Task: estimate the r2SCAN result for V6MnCo (Pm-3).
Answer: density of states N(E) averaged over approximately EF ± 0.2 eV 0.870 states/eV per atom

Q: What does r2SCAN give for CuNi5Sb2 (I4/mmm)?
A: The E_form is -0.1 eV atom⁻¹.

Q: What does rev-vdW-DF2 give for HgF (I4/mmm)?
A: The wavenumber of the lowest-lying optical phonon at the Brillouin zone centre (negative if imaginary) is 42.98 1/cm.

Q: What does r2SCAN give for HfMo8 (I4/mmm)?
A: The K0 is 244 GPa.